[ωB97M-V//r2SCAN+rVV10] surface-fluorinated monoclinic HfO2(-111) (F coverage: 18.3 atoms/nm²), reaction Hf* + 4 F* + NH3(g) → Hf vacancy + HfF3(NH2)(g) + HF(g) at a top Hf atom (originally bonded to already come out onto the surface, 6.3 Å from its site, and has 6 F), for a reconstructed variant of the surface, lateral cell area 1.31 nm² (remark: r2SCAN+rVV10 missed its lab check on which materials etch; the surface has many rebuilt forms, and lower ones may exist; the surface is metastable, as it has a lower form): overall reaction energy per atom removed = 4.09 eV
[rev-vdW-DF2//r2SCAN+rVV10] bulk solid ZnO (P63mc), etch reaction ZnO(s) + 2 CH3COOH(g) → Zn(CH3COO)2(g) + H2O(g) (remark: only r2SCAN+rVV10 has a lab check's verdict): overall reaction energy per atom removed = 0.70 eV
[ωB97M-V//r2SCAN+rVV10] α-AlF3(01-12) at its fivefold-coordinated site, reaction Al* + 3 F* + HCl(g) → Al vacancy + AlF2Cl(g) + HF(g) at a top Al atom (originally bonded to 5 F), 1.92 nm² surface cell (remark: r2SCAN+rVV10 missed its lab check on which materials etch): overall reaction energy per atom removed = 5.67 eV
[ωB97M-V//r2SCAN+rVV10] fluorinated bixbyite In2O3(111) with 3.4 F/nm², reaction In* + 3 F* + HBr(g) → In vacancy + InF2Br(g) + HF(g) at a top In atom (originally bonded to 3 O and 3 F), 1.78 nm² surface cell (remark: r2SCAN+rVV10 missed its lab check on which materials etch): overall reaction energy per atom removed = 5.77 eV
[r2SCAN+rVV10] ZrF4 in amorphous form, reaction Zr* + 4 F* + 2 Hacac(g) → Zr vacancy + ZrF2(acac)2(g) + 2 HF(g) at a top Zr atom (originally bonded to 6 F), 1.39 nm² surface cell (remark: this method missed its lab check on which materials etch; one site of one small amorphous model): overall reaction energy per atom removed = 2.54 eV
[ωB97M-V//r2SCAN+rVV10] amorphous AlOF, reaction Al* + 3 F* + SiCl4(g) → Al vacancy + AlF2Cl(g) + SiFCl3(g) at a top Al atom (originally bonded to 4 F and 2 O), in a rebuilt form of the surface, 1.39 nm² cell (remark: r2SCAN+rVV10 missed its lab check on which materials etch; one site of one small amorphous model): overall reaction energy per atom removed = 5.09 eV
[HSE06-D3(BJ)//r2SCAN+rVV10] β-ZrF4 (100) surface, reaction Zr* + 4 F* + 4 CH4(g) → Zr vacancy + Zr(CH3)4(g) + 4 HF(g) at a top Zr atom (originally bonded to 6 F), 1.54 nm² surface cell (remark: r2SCAN+rVV10 missed its lab check on which materials etch): overall reaction energy per atom removed = 12.62 eV
[rev-vdW-DF2//r2SCAN+rVV10] bulk SnF4 (I4/mmm), etch reaction SnF4(s) + 2 Hhfac(g) → SnF2(hfac)2(g) + 2 HF(g) (remark: only r2SCAN+rVV10 has a lab check's verdict): overall reaction energy per atom removed = 0.93 eV
[r2SCAN+rVV10] bulk CuI (F-43m), etch reaction CuI(s) + CO(g) → CuI(CO)(g): overall reaction energy per atom removed = 0.58 eV
[HSE06-D3(BJ)//r2SCAN+rVV10] HfF4 in amorphous form, reaction Hf* + 4 F* + CO(g) → Hf vacancy + HfF4(CO)(g) at a top Hf atom (originally bonded to 6 F), 1.39 nm² surface cell (remark: not checked against measurements; one site of one small amorphous model): overall reaction energy per atom removed = 2.41 eV
[RPBE//r2SCAN+rVV10] bulk solid GaF3 (R-3c), etch reaction GaF3(s) + TMEDA(g) → GaF3(TMEDA)(g) (TMEDA = tetramethylethylenediamine) (remark: only r2SCAN+rVV10 has a lab check's verdict): overall reaction energy per atom removed = -0.15 eV
[rev-vdW-DF2//r2SCAN+rVV10] fluorinated α-Al2O3 (0001) surface with an F coverage of 15.3 nm⁻², reaction Al* + 3 F* + 2 CO(g) → Al vacancy + AlF3(CO)2(g) at a top Al atom (originally bonded to 3 O and 3 F), 1.37 nm² surface cell (remark: not checked against measurements): overall reaction energy per atom removed = 3.02 eV
[RPBE//r2SCAN+rVV10] LaF3(0001) slab, reaction La* + 3 F* + 2 THF(g) → La vacancy + LaF3(THF)2(g) at a top La atom (originally bonded to 9 F), 1.33 nm² surface cell (remark: not checked against measurements): overall reaction energy per atom removed = 1.91 eV
[HSE06-D3(BJ)//r2SCAN+rVV10] CoCl2(10-14) slab, reaction Co* + 2 Cl* + TMEDA(g) → Co vacancy + CoCl2(TMEDA)(g) (TMEDA = tetramethylethylenediamine) at a top Co atom (originally bonded to 5 Cl), 1.49 nm² surface cell (remark: not checked against measurements): overall reaction energy per atom removed = 0.73 eV
[HSE06-D3(BJ)//r2SCAN+rVV10] β-Ga2O3(010) slab with a fluorinated surface holding 11.6 F per nm², reaction Ga* + 3 F* + 3 Si(CH3)3(OCH3)(g) → Ga vacancy + Ga(OCH3)3(g) + 3 SiF(CH3)3(g) at a top Ga atom (originally bonded to 3 F and 2 O), 1.37 nm² surface cell (remark: r2SCAN+rVV10 missed its lab check on which materials etch; the surface is metastable, as it has a lower form): overall reaction energy per atom removed = 3.60 eV
[rev-vdW-DF2//r2SCAN+rVV10] bulk CuCl2 (C2/m), etch reaction CuCl2(s) + 2 HCOOH(g) → Cu(HCOO)2(g) + 2 HCl(g) (remark: only r2SCAN+rVV10 has a lab check's verdict): overall reaction energy per atom removed = 1.98 eV
[HSE06-D3(BJ)//r2SCAN+rVV10] ZnF2(110) with one added ZnF2 unit, reaction Zn* + 2 F* + 2 Hacac(g) → Zn(acac)2(g) + 2 HF(g) at the added Zn atom (originally bonded to 5 F), 1.65 nm² surface cell (remark: r2SCAN+rVV10 missed its lab check on which materials etch): overall reaction energy per atom removed = 1.06 eV
[HSE06-D3(BJ)//r2SCAN+rVV10] YF3(010), reaction Y* + 3 F* + 3 Sn(acac)2(g) → Y vacancy + Y(acac)3(g) + 3 SnF(acac)(g) at a top Y atom (originally bonded to 8 F), 1.66 nm² cell (remark: r2SCAN+rVV10 missed its lab check on which materials etch): overall reaction energy per atom removed = 3.83 eV
[ωB97M-V//r2SCAN+rVV10] NiCl2(10-14) with one added NiCl2 unit, reaction Ni* + 2 Cl* + PEt3(g) → NiCl2(PEt3)(g) at the added Ni atom (originally bonded to 4 Cl), 1.44 nm² surface cell (remark: not checked against measurements; a structure isn't fully relaxed; another spin state is close in energy): overall reaction energy per atom removed = 0.03 eV
[r2SCAN+rVV10] bulk solid MgCl2 (R-3m), etch reaction MgCl2(s) + CH3CN(g) → MgCl2(CH3CN)(g): overall reaction energy per atom removed = 1.57 eV
[rev-vdW-DF2//r2SCAN+rVV10] bulk solid InF3 (R-3c), etch reaction InF3(s) + 3 CH4(g) → In(CH3)3(g) + 3 HF(g) (remark: only r2SCAN+rVV10 has a lab check's verdict): overall reaction energy per atom removed = 5.47 eV